Calculated properties

Ac2ZnGe in #225, at the lattice parameters of Ac2ZnSn by LAK -> theoretical E_g 0.0 eV
LuAlO3 in Imma by DFT (PBEsol) -> enthalpy of formation -3.4 eV atom⁻¹
FeTaSe4 in #187, ISPIN = 1 by r²SCAN+rVV10 -> density of states within about 0.4 eV of the Fermi energy 0.776 states/eV per atom, ΔE relative to the FM-initialized calculation 541.0 meV per Fe atom
InGaAl2P4 in #160, uniaxial strain ε = +0.75% along [0001] by DFT (PBEsol) -> theoretical smallest direct gap 1.190 eV
SbFe3F12 in #229 by PBE+U -> lattice parameter along the a axis 8.073 Å
BaSrZr2O6 in #123, +1.8% shear deformation between [100] and [001] by r2SCAN meta-GGA (remark: doubtful) -> direction-averaged hole mass m_h (harmonic mean) 1.276 m₀
Ge11Si in #8 by PET-OMAD-S (machine-learned potential) -> G_VRH 40.42 GPa, VRH-averaged elastic modulus E 100.8 GPa, Poisson's ratio (Hill) 0.246, calculated Vickers hardness (empirical relation) 6.103 GPa, longitudinal sound velocity v_l (polycrystalline) 4.861 km/s, speed of sound (shear waves, polycrystal) 2.820 km/s
Mg2CdZnO4 in #99 by DFT (PBEsol) -> enthalpy of formation -1.9 eV atom⁻¹